First-principles data

According to PBE+U, GdB3O6 in C2/c, No. 15 has a calculated gap between filled and empty bands at the mesh's k-points, which can be wider than the band gap (0 if under 0.1 eV) of 5.32 eV.
At the PBE+U level, monoclinic double perovskite Gd2CoMnO6 shows a calculated gap between filled and empty bands at the mesh's k-points, which can be wider than the band gap (0 if under 0.1 eV) of 1.31 eV.
According to PBE, DyMnZn4 in Pmma, No. 51 (remark: 4f levels left out) has a calculated gap between filled and empty bands at the mesh's k-points, which can be wider than the band gap (0 if under 0.1 eV) of 0.00 eV.
At the r²SCAN level, Tl5VO5 in C2/m, No. 12 shows a calculated gap between filled and empty bands at the mesh's k-points, which can be wider than the band gap (0 if under 0.1 eV) of 1.19 eV.
According to PBE+U, LuNiF6 in P4_2/mcm, No. 132 has a calculated gap between filled and empty bands at the mesh's k-points, which can be wider than the band gap (0 if under 0.1 eV) of 1.43 eV.
At the PBE+U level, Eu2Pd2In in C2/c shows a calculated gap between filled and empty bands at the mesh's k-points, which can be wider than the band gap (0 if under 0.1 eV) of 0.00 eV.
According to PBE+U, Cs2RbVF7 in P4/mbm, No. 127 has a calculated gap between filled and empty bands at the mesh's k-points, which can be wider than the band gap (0 if under 0.1 eV) of 1.99 eV.
According to PBE+U, Pb2CoGe2O7 in P-42_1m, No. 113 has a calculated gap between filled and empty bands at the mesh's k-points, which can be wider than the band gap (0 if under 0.1 eV) of 1.98 eV.